A random alloy of BP0.892As0.108 [F-43m] was studied in r²SCAN, where its mean nearest neighbour distances (B–P) equals 1.97 Å and its mean nearest neighbour distances (B–As) equals 2.04 Å.
The random-alloy phase of Nb0.75Ta0.25As [I41md] was studied in r²SCAN, where its mean nearest neighbour distances (Nb–As) equals 2.63 Å and its mean nearest neighbour distances (Ta–As) equals 2.62 Å.
A random alloy of Cd0.1Mg0.9CN2 [R-3m] was studied in r²SCAN, where its mean nearest neighbour distances (Cd–N) equals 2.35 Å and its mean nearest neighbour distances (Mg–N) equals 2.20 Å.
Within r²SCAN+rVV10, the random-alloy phase of PbSe0.756S0.244 [Fm-3m] is found to have a mean nearest neighbour distances (Pb–Se) of 3.06 Å and a mean nearest neighbour distances (Pb–S) of 3.00 Å.
The random-alloy phase of Sc0.233Mg0.767S [Fm-3m] was studied in r²SCAN, where its mean nearest neighbour distances (Sc–S) equals 2.64 Å and its mean nearest neighbour distances (Mg–S) equals 2.60 Å.
The random-alloy phase of Cu2.667Ag0.333PSe4 [Pmn21] was studied in r²SCAN, where its mean nearest neighbour distances (Cu–Se) equals 2.41 Å and its mean nearest neighbour distances (Ag–Se) equals 2.60 Å.
A random alloy of Cu0.492Pt0.508 [Fm-3m] was studied in r²SCAN, where its mean nearest neighbour distances (Cu–Cu) equals 2.65 Å, its mean nearest neighbour distances (Cu–Pt) equals 2.67 Å and its mean nearest neighbour distances (Pt–Pt) equals 2.73 Å.
The random-alloy phase of Ag1.75Cu0.25ZnSiS4 [Pc] was studied in r²SCAN, where its mean nearest neighbour distances (Ag–S) equals 2.55 Å and its mean nearest neighbour distances (Cu–S) equals 2.35 Å.
The random-alloy phase of Au0.254Ag0.746 [Fm-3m] was studied in r²SCAN, where its mean nearest neighbour distances (Au–Au) equals 2.92 Å, its mean nearest neighbour distances (Au–Ag) equals 2.90 Å and its mean nearest neighbour distances (Ag–Ag) equals 2.90 Å.
Within r²SCAN+U, the random-alloy phase of V0.75Ga1.25O3 [C2/c] is found to have a mean nearest neighbour distances (V–O) of 2.03 Å and a mean nearest neighbour distances (Ga–O) of 2.01 Å.
Within r²SCAN, the random-alloy phase of Sn0.619Hf0.381O2 [P42/mnm] is found to have a mean nearest neighbour distances (Sn–O) of 2.07 Å and a mean nearest neighbour distances (Hf–O) of 2.09 Å.
Within r²SCAN, the random-alloy phase of In0.367Al0.633N [P63mc] is found to have a mean nearest neighbour distances (In–N) of 2.13 Å and a mean nearest neighbour distances (Al–N) of 1.92 Å.